Relaxed structures from a DFT study of Sb on Al's site at the Al core of the 30° Shockley partial in AlSb (F-43m)

They can include metastable forms and reference structures, such as a clean host or a free molecule. Learned potentials proposed many of the starting structures, and made any amorphous part.

The defect in the dipole's cell (Al287Sb289, charge -2), relaxed in r2SCAN:
576
Lattice="23.3494 -21.4254 1.0394 22.1577 21.4254 -0.9375 0 0 17.4789" pbc="T T T"
Sb 13.608 10.252 -0.393
Al 16.15 11.131 -0.262
Al 31.298 11.143 -0.339
Sb 18.726 6.68 -0.209
Sb 26.305 6.669 -0.168
Al 21.253 7.563 -0.17
Al 28.818 7.56 -0.229
Sb 21.23 10.239 -0.189
Sb 28.79 10.231 -0.24
Al 23.756 11.129 -0.183
Sb 16.18 13.814 -0.236
Al 18.72 14.698 -0.16
Al 26.286 14.702 -0.18
Sb 23.861 3.105 -0.076
Al 18.786 4.004 -0.135
Al 26.372 3.995 -0.095
Sb 23.765 13.804 -0.149
Sb 18.79 17.375 -0.075
Sb 26.326 17.376 -0.098
Al 16.515 0.437 0.038
Al 21.331 18.281 -0.044
Sb 14.046 -0.473 0.061
Sb 28.864 -0.495 0.129
Al 23.994 0.432 0.061
Al 31.323 0.384 0.061
Al 14.106 -3.149 0.271
Al 29.223 -3.142 0.286
Sb 31.901 -7.562 0.439
Al 11.683 -6.821 0.491
Al 34.43 -6.606 0.549
Sb 11.671 -4.192 0.498
Sb 34.435 -3.907 0.456
Sb 9.142 -7.629 0.642
Al 6.682 -3.124 0.786
Al 37.001 -3.073 0.903
Sb 6.773 -0.441 1
Al 4.309 0.467 1.042
Sb 44.882 -0.463 1.156
Al 42.395 0.449 1.21
Sb 37.154 -0.406 1.323
Sb 4.621 3.136 1.316
Al 7.197 3.993 1.41
Sb 7.245 6.681 1.502
Al 37.563 4.077 1.595
Sb 37.614 6.733 1.636
Al 9.795 7.543 1.698
Sb 12.431 3.056 1.818
Sb 35.063 3.223 1.787
Al 32.588 7.579 1.764
Sb 32.572 10.246 1.807
Al 12.341 11.172 1.77
Al 14.952 3.99 1.95
Sb 14.906 6.676 1.87
Sb 30.082 6.678 1.949
Sb 17.428 10.243 1.935
Al 30.134 4.006 2.031
Sb 22.522 6.672 2.025
Al 17.44 7.563 1.961
Al 25.041 7.56 2.016
Sb 25.012 10.232 1.998
Al 19.962 11.129 1.992
Al 27.53 11.122 1.953
Sb 19.982 13.806 2.025
Sb 27.527 13.79 1.988
Al 22.512 14.699 2.045
Sb 20.069 3.113 2.074
Sb 27.627 3.108 2.104
Al 22.587 3.998 2.096
Sb 22.57 17.375 2.13
Al 25.098 18.286 2.11
Sb 10.374 -0.659 2.159
Sb 32.668 -0.459 2.216
Al 12.755 0.407 2.222
Al 20.235 0.442 2.24
Al 22.929 -17.389 2.344
Sb 17.739 -0.454 2.261
Sb 25.214 -0.468 2.287
Al 27.696 0.437 2.299
Sb 20.407 -18.296 2.371
Sb 22.994 -14.713 2.43
Sb 22.908 -4.023 2.386
Al 17.862 -3.127 2.391
Al 25.425 -3.136 2.406
Al 17.969 -13.809 2.486
Al 25.525 -13.823 2.45
Sb 17.971 -11.141 2.518
Sb 25.544 -11.147 2.483
Al 20.487 -10.252 2.476
Al 28.078 -10.264 2.54
Sb 20.459 -7.581 2.462
Sb 28.062 -7.587 2.513
Al 15.415 -6.706 2.526
Al 22.976 -6.695 2.454
Sb 15.365 -4.035 2.462
Sb 30.542 -4.017 2.509
Al 12.935 -10.305 2.645
Al 30.594 -6.692 2.6
Al 33.067 -3.077 2.578
Al 35.01 0.693 2.616
Sb 33.165 -11.182 2.696
Sb 12.925 -7.649 2.678
Al 10.404 -3.235 2.661
Sb 35.71 -7.554 2.758
Al 7.882 -6.742 2.844
Sb 7.895 -4.087 2.926
Al 38.26 -6.701 2.977
Sb 38.321 -4.021 3.056
Al 40.886 -3.144 3.156
Sb 3.084 -0.457 3.217
Al 8.196 0.421 3.167
Al 0.604 0.458 3.27
Sb 41.142 -0.472 3.368
Al 38.643 0.399 3.445
Sb 8.497 3.08 3.593
Sb 38.806 3.097 3.714
Al 36.36 7.614 3.839
Al 11.076 3.907 3.936
Sb 11.074 6.617 3.913
Al 33.851 4.173 3.974
Sb 33.824 6.811 3.972
Al 13.606 7.552 4.031
Sb 13.61 10.251 3.979
Al 31.31 11.136 4.014
Al 28.824 7.575 4.137
Sb 28.795 10.243 4.128
Al 16.151 11.133 4.108
Sb 16.178 13.817 4.131
Sb 16.257 3.109 4.175
Sb 31.41 3.107 4.201
Al 18.782 4 4.239
Sb 18.722 6.677 4.163
Sb 26.31 6.677 4.202
Al 21.25 7.562 4.202
Sb 21.23 10.238 4.181
Al 23.756 11.129 4.187
Sb 23.769 13.804 4.22
Al 18.719 14.698 4.211
Al 26.293 14.702 4.19
Sb 23.858 3.111 4.298
Al 26.367 4.004 4.277
Sb 18.784 17.374 4.298
Sb 26.341 17.377 4.27
Al 21.324 18.282 4.327
Sb 21.494 -0.455 4.444
Al 16.445 0.438 4.423
Al 31.51 0.413 4.433
Sb 24.176 -18.288 4.519
Al 26.718 -17.388 4.545
Sb 13.951 -0.474 4.471
Sb 29.006 -0.457 4.475
Al 23.985 0.439 4.457
Al 19.15 -17.396 4.568
Sb 26.788 -14.709 4.636
Al 21.736 -13.821 4.622
Sb 24.254 -7.58 4.647
Al 19.197 -6.69 4.647
Sb 19.134 -4.02 4.58
Sb 26.719 -4.023 4.61
Al 14.096 -3.145 4.645
Al 21.641 -3.126 4.561
Sb 19.216 -14.718 4.652
Al 29.332 -13.83 4.716
Sb 21.75 -11.145 4.657
Sb 29.361 -11.144 4.737
Al 16.713 -10.25 4.713
Al 24.275 -10.255 4.664
Sb 16.688 -7.584 4.703
Al 26.782 -6.696 4.684
Al 29.244 -3.122 4.662
Sb 14.208 -11.159 4.811
Sb 31.913 -7.556 4.807
Sb 34.475 -3.904 4.814
Al 31.902 -10.253 4.858
Al 11.653 -6.731 4.86
Al 34.447 -6.611 4.91
Sb 11.615 -4.068 4.872
Sb 9.141 -7.626 5.003
Al 6.708 -3.145 5.152
Al 37.066 -3.105 5.246
Al 35.107 0.703 5.235
Sb 6.881 -0.465 5.322
Al 4.398 0.457 5.386
Sb 44.852 -0.461 5.535
Al 42.363 0.452 5.584
Sb 37.441 -0.473 5.66
Sb 4.64 3.132 5.678
Al 7.208 3.996 5.767
Al 37.611 4.086 5.915
Sb 7.251 6.684 5.865
Sb 37.633 6.743 5.996
Sb 35.121 3.237 6.09
Al 9.8 7.545 6.067
Al 12.342 11.177 6.14
Sb 12.408 3.053 6.191
Sb 14.899 6.67 6.245
Al 32.567 7.65 6.177
Sb 32.562 10.3 6.199
Al 14.94 3.981 6.326
Sb 30.082 6.69 6.316
Al 17.435 7.56 6.332
Sb 17.426 10.241 6.304
Al 27.533 11.122 6.326
Sb 20.073 3.118 6.446
Al 30.138 4.015 6.364
Sb 22.524 6.678 6.396
Al 25.044 7.564 6.386
Sb 25.013 10.235 6.37
Al 19.961 11.126 6.362
Sb 19.985 13.803 6.392
Sb 27.526 13.789 6.363
Al 22.515 14.699 6.412
Sb 27.637 3.112 6.465
Al 22.59 4.004 6.471
Sb 22.576 17.374 6.493
Al 25.103 18.288 6.473
Sb 17.748 -0.453 6.608
Sb 25.275 -0.457 6.648
Sb 32.978 -0.376 6.564
Al 12.642 0.403 6.634
Al 20.236 0.447 6.606
Al 27.777 0.44 6.647
Sb 20.399 -18.293 6.733
Al 22.924 -17.386 6.712
Sb 22.996 -14.709 6.798
Al 17.982 -13.796 6.85
Al 25.526 -13.814 6.82
Al 20.496 -10.243 6.847
Sb 20.468 -7.572 6.834
Al 22.986 -6.685 6.825
Sb 15.369 -4.032 6.826
Sb 22.921 -4.013 6.758
Al 17.865 -3.125 6.755
Al 25.44 -3.127 6.777
Sb 17.98 -11.129 6.888
Sb 25.552 -11.135 6.852
Al 28.087 -10.249 6.91
Sb 28.082 -7.567 6.882
Al 15.42 -6.701 6.891
Sb 30.588 -3.981 6.873
Al 33.122 -3.033 6.926
Al 12.937 -10.287 7.002
Sb 12.927 -7.636 7.011
Al 30.618 -6.665 6.966
Sb 33.167 -11.179 7.067
Sb 35.71 -7.548 7.131
Al 10.394 -3.239 7.122
Al 7.883 -6.75 7.216
Sb 7.885 -4.094 7.315
Al 38.264 -6.707 7.352
Sb 38.324 -4.028 7.44
Al 40.884 -3.139 7.531
Sb 3.124 -0.454 7.548
Sb 10.423 -0.65 7.57
Al 8.057 0.445 7.575
Al 0.646 0.461 7.603
Sb 41.128 -0.464 7.763
Al 38.648 0.48 7.845
Sb 8.472 3.093 7.969
Sb 38.811 3.153 8.084
Al 36.368 7.619 8.197
Al 11.064 3.901 8.315
Al 33.846 4.105 8.268
Sb 11.068 6.614 8.287
Sb 33.847 6.763 8.32
Al 13.599 7.556 8.403
Sb 13.606 10.257 8.353
Al 31.296 11.155 8.402
Sb 16.264 3.108 8.543
Sb 18.724 6.685 8.533
Al 28.824 7.562 8.512
Sb 28.792 10.233 8.501
Al 16.151 11.129 8.479
Sb 16.183 13.811 8.503
Sb 31.392 3.144 8.556
Al 18.783 4.008 8.608
Al 26.382 4.002 8.646
Sb 26.309 6.674 8.573
Al 21.251 7.568 8.572
Sb 21.229 10.243 8.553
Al 23.756 11.132 8.558
Sb 23.764 13.808 8.593
Al 18.724 14.696 8.579
Al 26.287 14.704 8.562
Sb 26.325 17.378 8.644
Al 31.644 0.485 8.729
Sb 23.87 3.11 8.666
Sb 18.796 17.372 8.662
Al 21.337 18.281 8.693
Sb 14.038 -0.47 8.803
Sb 21.504 -0.45 8.808
Sb 29.126 -0.437 8.812
Al 16.505 0.439 8.783
Al 24.011 0.438 8.813
Sb 24.189 -18.285 8.878
Al 19.168 -17.382 8.937
Al 26.728 -17.386 8.906
Sb 19.132 -4.012 8.95
Al 21.642 -3.121 8.929
Sb 19.226 -14.705 9.02
Sb 26.794 -14.706 9
Al 21.745 -13.812 8.992
Sb 21.761 -11.136 9.026
Al 24.285 -10.245 9.034
Sb 24.269 -7.569 9.015
Al 19.196 -6.684 9.016
Sb 26.747 -4.004 8.977
Al 14.105 -3.146 9.012
Al 29.279 -3.107 9.028
Al 29.338 -13.831 9.083
Sb 29.364 -11.142 9.106
Al 16.712 -10.247 9.081
Sb 16.684 -7.579 9.074
Al 26.799 -6.681 9.052
Sb 14.201 -11.146 9.177
Al 31.903 -10.247 9.226
Sb 31.913 -7.548 9.179
Al 11.683 -6.816 9.232
Sb 11.669 -4.189 9.239
Sb 34.464 -3.895 9.19
Al 34.446 -6.602 9.284
Sb 9.141 -7.62 9.383
Al 6.682 -3.126 9.528
Al 37.045 -3.102 9.615
Sb 6.771 -0.442 9.742
Al 4.307 0.467 9.785
Sb 44.93 -0.467 9.881
Al 42.459 0.456 9.911
Sb 37.338 -0.439 9.973
Sb 4.62 3.137 10.056
Al 7.196 3.995 10.15
Sb 7.245 6.684 10.241
Al 37.613 4.109 10.298
Sb 37.64 6.761 10.363
Al 9.796 7.549 10.437
Sb 35.082 3.354 10.456
Al 32.581 7.626 10.525
Al 12.338 11.19 10.514
Sb 12.428 3.057 10.559
Sb 14.905 6.678 10.611
Sb 32.569 10.282 10.561
Al 14.949 3.992 10.691
Sb 30.093 6.678 10.689
Al 17.438 7.567 10.704
Sb 17.427 10.247 10.678
Sb 25.013 10.235 10.739
Al 19.96 11.132 10.735
Al 27.532 11.123 10.695
Sb 27.528 13.791 10.73
Sb 20.071 3.116 10.812
Sb 27.654 3.109 10.834
Al 22.589 4.002 10.833
Al 30.162 4.002 10.774
Sb 22.523 6.676 10.764
Al 25.043 7.562 10.756
Sb 19.979 13.81 10.769
Al 22.51 14.703 10.787
Sb 10.371 -0.659 10.921
Sb 22.565 17.378 10.875
Al 25.094 18.288 10.853
Sb 17.739 -0.451 10.999
Sb 25.317 -0.452 10.994
Sb 32.832 -0.384 10.997
Al 12.751 0.408 10.966
Al 20.234 0.445 10.976
Al 27.835 0.438 10.988
Al 35.236 0.8 11.03
Sb 20.429 -18.29 11.09
Al 22.945 -17.381 11.075
Sb 22.929 -4.009 11.121
Al 17.864 -3.124 11.13
Al 25.45 -3.123 11.14
Sb 23.005 -14.705 11.166
Al 17.992 -13.788 11.219
Al 25.534 -13.813 11.188
Sb 25.556 -11.134 11.222
Al 20.501 -10.238 11.213
Sb 20.473 -7.568 11.199
Al 22.992 -6.681 11.191
Sb 15.366 -4.03 11.202
Sb 17.984 -11.123 11.255
Al 28.09 -10.246 11.279
Sb 28.084 -7.564 11.254
Al 15.418 -6.7 11.266
Al 30.618 -6.661 11.342
Sb 30.587 -3.977 11.255
Al 33.122 -3.035 11.322
Sb 33.165 -11.173 11.437
Al 12.941 -10.293 11.389
Sb 12.928 -7.64 11.42
Al 10.403 -3.236 11.405
Sb 35.704 -7.529 11.512
Al 7.883 -6.743 11.59
Al 38.265 -6.702 11.716
Sb 7.894 -4.087 11.67
Sb 38.329 -4.023 11.797
Al 40.897 -3.139 11.891
Al 8.188 0.422 11.913
Sb 3.079 -0.454 11.964
Al 0.596 0.46 12.02
Sb 41.234 -0.473 12.068
Al 38.764 0.438 12.097
Sb 8.494 3.081 12.334
Sb 38.843 3.114 12.421
Al 36.375 7.61 12.572
Al 11.073 3.908 12.677
Al 33.834 4.178 12.671
Sb 11.072 6.619 12.652
Sb 33.834 6.815 12.713
Sb 13.608 10.257 12.719
Al 13.604 7.556 12.771
Al 31.31 11.136 12.774
Sb 16.258 3.108 12.913
Sb 18.722 6.678 12.902
Sb 26.313 6.673 12.938
Al 21.25 7.563 12.941
Al 28.827 7.569 12.877
Sb 21.23 10.239 12.921
Sb 28.796 10.238 12.869
Al 16.148 11.14 12.851
Al 23.755 11.13 12.927
Sb 16.172 13.826 12.879
Al 26.291 14.703 12.93
Sb 23.866 3.109 13.027
Sb 31.417 3.093 12.956
Al 18.782 4.001 12.977
Al 26.377 3.998 13.007
Sb 23.768 13.805 12.961
Al 18.714 14.704 12.955
Sb 18.773 17.383 13.048
Sb 26.338 17.378 13.011
Al 21.315 18.286 13.072
Sb 13.953 -0.475 13.211
Sb 21.519 -0.453 13.16
Sb 29.076 -0.444 13.211
Al 16.446 0.437 13.162
Al 24.019 0.436 13.152
Sb 24.173 -18.286 13.261
Al 19.183 -17.386 13.289
Al 26.716 -17.387 13.286
Sb 19.139 -4.017 13.316
Sb 26.733 -4.014 13.346
Al 21.647 -3.124 13.293
Al 31.606 0.401 13.289
Sb 19.23 -14.71 13.385
Sb 26.789 -14.707 13.376
Al 21.747 -13.814 13.36
Sb 21.756 -11.138 13.395
Al 24.281 -10.249 13.402
Sb 16.691 -7.583 13.441
Sb 24.261 -7.574 13.384
Al 19.201 -6.688 13.383
Al 26.789 -6.689 13.423
Al 14.096 -3.145 13.386
Al 29.26 -3.11 13.409
Al 29.333 -13.826 13.455
Sb 29.364 -11.138 13.476
Al 16.718 -10.25 13.451
Sb 14.213 -11.162 13.55
Al 31.904 -10.24 13.598
Sb 31.915 -7.54 13.554
Al 11.655 -6.734 13.605
Sb 11.617 -4.072 13.613
Sb 34.443 -3.839 13.609
Al 34.441 -6.563 13.665
Sb 35.26 0.612 13.717
Sb 9.142 -7.626 13.753
Al 6.705 -3.144 13.894
Al 37.06 -3.122 13.986
Sb 6.871 -0.464 14.067
Al 4.386 0.458 14.135
Sb 37.728 -0.514 14.337
Sb 44.831 -0.456 14.29
Al 42.335 0.453 14.346
Sb 4.634 3.132 14.421
Al 7.204 3.997 14.508
Al 37.675 4.076 14.638
Sb 7.248 6.685 14.605
Sb 37.64 6.733 14.733
Sb 35.169 3.257 14.763
Al 9.798 7.546 14.805
Sb 12.41 3.053 14.929
Al 32.577 7.605 14.938
Sb 32.569 10.265 14.948
Al 12.338 11.182 14.879
Sb 14.9 6.669 14.981
Sb 17.426 10.242 15.043
Al 14.941 3.98 15.063
Al 30.132 4.005 15.12
Sb 22.525 6.672 15.132
Sb 30.079 6.679 15.058
Al 17.435 7.561 15.071
Al 25.045 7.558 15.122
Sb 25.013 10.231 15.107
Al 19.96 11.127 15.102
Al 27.531 11.119 15.064
Sb 19.982 13.805 15.133
Sb 27.526 13.787 15.101
Sb 20.076 3.114 15.18
Sb 27.628 3.105 15.2
Al 22.593 3.998 15.202
Al 22.512 14.7 15.153
Sb 22.571 17.376 15.235
Al 25.099 18.289 15.215
Sb 17.758 -0.456 15.339
Al 20.25 0.442 15.328
Sb 25.251 -0.465 15.362
Al 12.649 0.404 15.374
Al 27.748 0.43 15.351
Sb 20.389 -18.293 15.477
Al 22.918 -17.391 15.456
Sb 22.991 -14.714 15.54
Sb 22.914 -4.019 15.493
Al 17.866 -3.129 15.492
Al 25.433 -3.135 15.509
Al 17.99 -13.802 15.587
Al 25.521 -13.821 15.56
Sb 17.978 -11.135 15.627
Sb 25.543 -11.145 15.591
Al 28.077 -10.261 15.65
Al 20.494 -10.247 15.585
Sb 20.463 -7.577 15.572
Sb 28.065 -7.585 15.624
Al 15.42 -6.708 15.631
Al 22.981 -6.691 15.562
Sb 15.37 -4.038 15.565
Sb 30.563 -4.003 15.622
Sb 32.838 -0.329 15.579
Al 12.937 -10.302 15.745
Al 30.593 -6.677 15.712
Al 33.047 -2.956 15.728
Sb 33.165 -11.177 15.805
Sb 12.927 -7.648 15.752
Sb 35.701 -7.541 15.874
Al 10.395 -3.243 15.86
Al 7.881 -6.749 15.96
Al 38.252 -6.696 16.101
Sb 7.885 -4.094 16.055
Sb 38.3 -4.012 16.206
Al 40.863 -3.134 16.282
Sb 10.423 -0.652 16.29
Sb 3.104 -0.453 16.297
Al 8.057 0.446 16.314
Al 0.62 0.458 16.361
Sb 41.057 -0.453 16.532
Al 38.561 0.503 16.704
Sb 8.473 3.093 16.707
Sb 38.795 3.165 16.853
Al 36.347 7.57 16.94
Sb 11.068 6.613 17.024
Al 11.066 3.901 17.053
Al 33.821 3.908 17.052
Sb 33.851 6.617 17.05
Al 13.601 7.552 17.139
Sb 16.267 3.106 17.28
Sb 31.321 3.068 17.316
Sb 21.492 -0.457 17.541
Sb 24.177 -18.289 17.626
Al 26.72 -17.39 17.649
Al 19.162 -17.389 17.688
Sb 26.788 -14.711 17.742
Al 21.736 -13.822 17.734
Sb 19.126 -4.022 17.689
Sb 26.702 -4.04 17.719
Al 21.635 -3.13 17.666
Sb 19.215 -14.714 17.766
Al 29.333 -13.837 17.824
Sb 29.358 -11.151 17.845
Sb 21.748 -11.148 17.767
Al 16.699 -10.27 17.821
Al 24.272 -10.262 17.773
Sb 16.676 -7.598 17.813
Sb 24.246 -7.59 17.755
Al 19.187 -6.696 17.755
Al 26.771 -6.709 17.792
Sb 14.189 -11.186 17.916
Al 31.897 -10.256 17.967
